Calculated properties

Task: estimate the r2SCAN+rVV10 result for antipolar o-ZrO2 (Pbca) with Ge substituted at 6.25% of the cation sites (in-plane cell vectors of the polar phase's (001) plane scaled by -2% biaxial strain, own orientation of lowest energy, one special quasi-random Zr30Ge2O64 cell) (remark: not checked against measurements).
Answer: energy relative to the polar Pca21 film -7.0 meV per formula unit

Q: What does r2SCAN+rVV10 give for MoO2Cl2 on the bare copper (100) surface (undissociated, 0.99 molecules/nm²) (remark: at best metastable, as a reacted form is lower in r2SCAN+rVV10)?
A: The net Bader charge on the adsorbate is -0.98 e and the work function change on adsorption is 0.49 eV.

Q: What does r2SCAN meta-GGA give for a substitutional Pd impurity at the Al site in Al3Sc (Pm-3m)?
A: The relaxation volume (216-site supercell) is -1.4 Å³, the distance from the defect atom to the nearest Al atom is 2.80 Å and the Bader charge of the Pd defect atom is -1.84 e.

Q: What does r2SCAN meta-GGA give for an In atom (with a share of the trapped electrons; neighbours O at 2.12, 2.25, 2.26 and 2.30 Å; nearest metal Zn at 2.90 Å; 2.6 Å from the defect) at interstitial H (charge -1; as a hydroxyl; nearest metals In at 2.6 Å, Zn at 2.6 Å, In at 2.6 Å, In at 2.6 Å and Zn at 2.7 Å) in a-In–Ga–Zn–O with cation ratio In:Ga:Zn = 2:1:1 (remark: a learned potential made the glass; it may ionize in a larger cell; metals trap two of the electrons, and in HSE06 such forms are almost never as stable as charge +1)?
A: The gain of s electrons in the atom's sphere (relative to the same atom without the defect) is 0.18.

Task: estimate the DFT (PBEsol) result for the band of the skeletal bend at CH bonded to two C and Hf (the higher in wavenumber of 2 such; 2 modes per cell) at the reacting site after the step O-H* + Hf(MeCp)2Me(OMe) → O-Hf(MeCp)2(OMe)* + CH4 on (101) surface of α-cristobalite SiO2 with 4.9 Q³ silanols/nm² (cell covering 1.6 square nanometres) (remark: not checked against measurements; the product may have lower forms).
Answer: infrared intensity (per cell, field normal to the surface) 0.3 km/mol

Q: What does transition-state theory on rev-vdW-DF2//r2SCAN+rVV10 give for bis(2,4-dimethylpentadienyl)ruthenium adsorbed on a full inhibitor layer of acetylacetone (enol) (bound by Hacac → C5H7O2* + ½ H2; 2.5 per nm²), less one molecule per cell, on clean Ru(0001) (cell footprint 1.57 nm²) (remark: not checked against measurements; with estimated vibrations)?
A: The Arrhenius activation energy of molecular desorption (250 °C) is 0.78 eV, the log10 of the rate constant of molecular desorption in s⁻¹ (150 °C) is 9.7, the log10 of the rate constant of molecular desorption in s⁻¹ (250 °C) is 11.5 and the log10 of the rate constant of molecular desorption in s⁻¹ (350 °C) is 12.6.

Q: What does DD-r2SCAN give for a Si interstitial in 4H-CSi (total spin moment of 1 μB in the +1 charge state and 0 μB in the 0 charge state) (remark: a lower state was found; one charge is never the lowest (negative U); such values missed their lab check)?
A: The emission width at 0 K (electron capture at charge +1) is 0.40 eV and the emission width at 0 K (hole capture at charge 0) is 0.42 eV.

Task: estimate the r2SCAN+rVV10 result for a C atom (bonded to H and 2 C; the higher in binding energy of 2 such) of gaseous pyridine (isolated molecule).
Answer: bond length C-H 1.08 Å and bond length C-C 1.39 Å

Task: estimate the DFT (PBEsol) result for ZrO2:(Sr,Ta) in the polar Pca2₁ phase, on 3.12% and 6.25% of cation sites respectively (zero stress, one Zr29Ta2SrO64 special quasirandom structure (SQS)) (remark: not checked against measurements).
Answer: Hill bulk modulus 200 GPa and Hill shear modulus 100 GPa

Task: estimate the DFT (PBEsol) result for interstitial fluorine at the commensurate interface between tetragonal-phase WSi2(110) and silicon-terminated 3C-SiC(111) (solute coverage 1 atom per 0.71 nm², 4:9 coincidence cell, 0.2° rotation, SiC strained -1.7% and -2.5%) (remark: the same calculation in r2SCAN missed its lab check; an idealized interface, with no sites tried inside the SiC).
Answer: Rice-Wang change in the work of separation per solute atom (negative if embrittling) (solute on the WSi2 fracture surface) -2.29 eV

Task: estimate the LAK on r2SCAN geometries result for a Zn atom (neighbours O at 1.92, 1.93 and 2.01 Å; H at 1.66 Å; nearest metal Zn at 2.93 Å; 1.66 Å from the defect) at interstitial H (charge -1; as H on metal; nearest metals Zn at 1.7 Å, Zn at 1.7 Å, Ga at 2.8 Å, Zn at 3.4 Å and Ga at 3.5 Å) in amorphous InGaZnO4 (remark: such values missed their lab check; a learned potential made the glass; usually not the lowest form at this charge; includes a lasting rearrangement of the glass).
Answer: quadrupole coupling C_Q of ⁶⁷Zn 10.3 MHz and field-gradient asymmetry η 0.69

Task: estimate the HSE06 on r2SCAN+rVV10 geometries result for polar orthorhombic (Pca21) HfO2 with La on 6.25% of the cation sites, Y on 6.25% of the cation sites and compensating vacancies on 3.12% of the O sites (stress-free, one quasi-random Hf28La2Y2O62 cell, uniform polarization reversal through the tetragonal structure) (remark: includes an atom's hop to another site; the tetragonal structure is distorted).
Answer: calculated band gap (at the transition state) 5.69 eV